{"compound": "diamond cubic Si", "system": "Sn–Si defect pair (Sn_Si–Si_i), charge +1, spin 1/2, about Cs symmetry, nucleus: Si with 3 Si at 2.33 to 2.34 Å and 1 Sn at 2.53 Å, 4.7 Å from the atom with the most spin", "method": "PBEsol on HSE06 geometries", "remark": "this charge is never the stable one", "spin density integrated over the atom's Voronoi cell [electrons]": 0.016}